Formula & Case & Functional & Remark & Result \\
\hline
bare tetragonal SrTiO3(001), SrO-ended & ordered monolayer of the phosphonic acid C6H7O3P (R-PO(OH)2 → RPO3H* + H*, R = phenyl, H* on a surface anion) & BEEF-vdW on rev-vdW-DF2 geometries & this kind of calculation missed its lab check; at one density or more, protons moved, so the layer isn't quite the equation's product; at one density or more, includes a rearrangement of the surface & packing density with the lowest energy per molecule among 2.2, 3.3 and 4.95 2.20 molecules/nm² \\
bare SnO$_2$(110) in the rutile structure & ordered monolayer of the carboxylic acid C13H26O2 (R-COOH → RCOO* + H*, R = dodecyl, H* on a surface anion) & rev-vdW-DF2 & this kind of calculation missed its lab check; sensitive to the slab's thickness; at one density or more, not every molecule is bonded to the surface; at one density or more, protons moved, so the layer isn't quite the equation's product & packing density with the lowest energy per molecule among 2.33, 3.11 and 4.66 2.33 molecules/nm² \\
bare Ta(110) & ordered monolayer of the alkyne C6H10 (R-C≡CH → RCC* + ½ H2, R = butyl) & rev-vdW-DF2 & this kind of calculation missed its lab check & packing density with the lowest energy per molecule among 3.72, 4.35 and 5.21 4.35 molecules/nm² \\
bare Re(0001) & ordered monolayer of the phosphonic acid C4H11O3P (R-PO(OH)2 → RPO3H* + ½ H2, R = butyl) & BEEF-vdW on rev-vdW-DF2 geometries & this kind of calculation missed its lab check & packing density with the lowest energy per molecule among 3.81, 4.36 and 5.08 3.81 molecules/nm² \\
bare Ni(111) & ordered monolayer of the thiol C8H18S (R-SH → RS* + ½ H2, R = octyl) & r2SCAN+rVV10 on rev-vdW-DF2 geometries & this kind of calculation missed its lab check & packing density with the lowest energy per molecule among 3.85, 4.81 and 5.5 3.85 molecules/nm² \\
clean RuAl(110) & ordered monolayer of the alkyne C6H10 (R-C≡CH → RCC* + ½ H2, R = butyl) & BEEF-vdW on rev-vdW-DF2 geometries & this kind of calculation missed its lab check; r2SCAN+rVV10's magnetism here may be an artefact & packing density with the lowest energy per molecule among 3.19, 3.99 and 5.32 3.99 molecules/nm² \\
α-Al$_2$O$_3$(0001) hydroxylated to 15.3 bridge-bonded OH per nm² & ordered monolayer of the aminosilane C15H33NSi (O-H* + R-SiMe2(NMe2) → O-SiMe2R* + HNMe2, R = undec-10-enyl) & BEEF-vdW on rev-vdW-DF2 geometries & this kind of calculation missed its lab check & packing density with the lowest energy per molecule among 2.04, 2.56 and 3.41 2.56 molecules/nm² \\
adsorbate-free monoclinic ZrO$_2$($\bar{1}$11) surface & ordered monolayer of the alcohol C4H10O (R-OH → RO* + H*, R = butyl, H* on a surface anion) & optB88-vdW on rev-vdW-DF2 geometries & this kind of calculation missed its lab check; at one density or more, protons moved, so the layer isn't quite the equation's product & most favorable packing density by energy per molecule (2.25 or 4.51) 2.25 molecules/nm² \\
clean AlN(10$\bar{1}$0) & ordered monolayer of the amine C4H11N (R-NH2 → RNH2*, R = butyl) & BEEF-vdW on rev-vdW-DF2 geometries & this kind of calculation missed its lab check; at one density or more, protons moved, so the layer isn't quite the equation's product & packing density with the lowest energy per molecule among 2.59, 3.24 and 4.32 2.59 molecules/nm² \\
bare Pt(111) & ordered monolayer of the thiol C10H5F17S (R-SH → RS* + ½ H2, R = 1H,1H,2H,2H-perfluorodecyl) & rev-vdW-DF2 & this kind of calculation missed its lab check & packing density with the lowest energy per molecule among 2.5, 3 and 3.75 2.50 molecules/nm² \\
clean Au(111) & ordered monolayer of the phosphonic acid C11H23O3P (R-PO(OH)2 → RPO3H* + ½ H2, R = undec-10-enyl) & r2SCAN+rVV10 on rev-vdW-DF2 geometries & this kind of calculation missed its lab check; without the herringbone reconstruction & packing density with the lowest energy per molecule among 3.43, 3.92 and 4.58 4.58 molecules/nm² \\
clean Ir(111) & ordered monolayer of the alcohol C12H26O (R-OH → RO* + ½ H2, R = dodecyl) & rev-vdW-DF2 & this kind of calculation missed its lab check & packing density with the lowest energy per molecule among 3.93, 4.49 and 5.24 3.93 molecules/nm² \\